DD-r2SCAN gives an As antisite on the Ga site complexed with Be substituting for Ga in zincblende GaAs (energetically preferred configuration in each charge state) a relaxation volume (charge state +1, electron reservoir at the VBM) of -7.6 Å3, a V_rel (q = +1, EF = CBM) of 10.6 Å3, a (dE_f/dε_∥)_min over orientations, (001) biaxial strain, tension positive, q = +1, EF = E_VBM of 39 meV/%, an upper bound over defect orientations of the formation energy change per unit tensile biaxial strain in the (001) plane, charge +1, Fermi level at VBM of 44 meV/%, a minimum ∂E_form/∂ε over orientations, uniaxial tension along [110] with lateral relaxation, charge state +1, Fermi level at Ev of 19 meV/% and a maximum strain derivative of the defect formation energy over orientations, uniaxial tension along [110], charge state +1, Fermi level at the VBM of 22 meV/%.

r2SCAN gives boron trapped by the aluminum vacancy in AlTiN₂ (space group I4₁/amd, tetragonal) (B-N coordination number 3, one Ti leaves its site to form the antisite Ti_Al) (remark: rough, from a coarse k-mesh) a relaxation volume of 1.2 Å3.

DD-r2SCAN predicts that Zr substituting for Y complexed with a missing O atom in C-type Y₂O₃ (energetically preferred configuration in each charge state) (remark: not checked against measurements) has a relaxation volume (charge state +1, electron reservoir at the VBM) of -5.6 Å3, a V_rel (q = +1, EF = CBM) of -1.0 Å3, a (dE_f/dε_∥)_min over orientations, (001) biaxial strain, tension positive, q = +1, EF = E_VBM of 51 meV/%, an upper bound over defect orientations of the formation energy change per unit tensile biaxial strain in the (001) plane, charge +1, Fermi level at VBM of 60 meV/%, a minimum ∂E_form/∂ε over orientations, uniaxial tension along [110] with lateral relaxation, charge state +1, Fermi level at Ev of 2 meV/% and a maximum strain derivative of the defect formation energy over orientations, uniaxial tension along [110], charge state +1, Fermi level at the VBM of 39 meV/%.

r2SCAN predicts that Ge substituting for Al complexed with Sc substituting for Al in w-AlN (energetically preferred configuration in each charge state) (remark: not checked against measurements) has a relaxation volume (charge state -1, electron reservoir at the VBM) of 14.8 Å3, a V_rel (q = -1, EF = CBM) of 8.0 Å3, a biaxial strain coefficient of the formation energy ((001) plane, tensile strain positive) in charge state -1, Fermi energy at the valence-band maximum of -346 meV/%, a minimum ∂E_form/∂ε over orientations, uniaxial tension along [100] with lateral relaxation, charge state -1, Fermi level at Ev of -137 meV/% and a maximum strain derivative of the defect formation energy over orientations, uniaxial tension along [100], charge state -1, Fermi level at the VBM of -117 meV/%.

HSE06 gives Y substituting for Al complexed with Zn substituting for Al in α-Al₂O₃ (space group R-3c, rhombohedral) (energetically preferred configuration in each charge state) (remark: not checked against measurements) a relaxation volume (charge state -1, electron reservoir at the VBM) of 19.5 Å3, a V_rel (q = -1, EF = CBM) of 11.3 Å3, a biaxial strain coefficient of the formation energy ((001) plane, tensile strain positive) in charge state -1, Fermi energy at the valence-band maximum of -642 meV/%, a minimum ∂E_form/∂ε over orientations, uniaxial tension along [100] with lateral relaxation, charge state -1, Fermi level at Ev of -244 meV/% and a maximum strain derivative of the defect formation energy over orientations, uniaxial tension along [100], charge state -1, Fermi level at the VBM of -204 meV/%.

r2SCAN gives Os substituting for In in zincblende InP (space group F-43m, cubic) (energetically preferred configuration in each charge state) a relaxation volume in charge state 0 of -16.2 Å3, a minimum dE_f/dε over defect orientations for biaxial tensile strain in the (001) plane, charge state 0 of 31 meV/%, a largest (most positive or least negative) strain derivative of the formation energy among defect orientations, (001) biaxial tension, q = 0 of 78 meV/%, a lowest slope of formation energy vs. tensile strain among defect orientations, uniaxial stress along [110], charge 0 of -10 meV/% and a dE_f/dε for uniaxial stress ∥ [110] (ε > 0 in tension, q = 0, max. over orientations) of 42 meV/%.

HSE06 predicts that Ca substituting for Hf complexed with the Li interstitial in m-HfO₂ (energetically preferred configuration in each charge state) (remark: not checked against measurements) has a relaxation volume (charge state -1, electron reservoir at the VBM) of 9.0 Å3, a V_rel (q = -1, EF = CBM) of 8.9 Å3, a biaxial strain coefficient of the formation energy ((001) plane, tensile strain positive) in charge state -1, Fermi energy at the valence-band maximum of -191 meV/% and a linear coefficient of E_f(ε) for uniaxial stress in the [100] direction, ε > 0 in tension, charge state -1, εF at the VBM of -120 meV/%.

DD-r2SCAN predicts that Ge substituting for Ga complexed with Zn substituting for Ga in monoclinic Ga₂O₃ (energetically preferred configuration in each charge state) (remark: the pair may not be bound; not checked against measurements) has a relaxation volume (charge state +2, electron reservoir at the VBM) of 4.6 Å3 and a V_rel (q = +2, EF = CBM) of 19.0 Å3.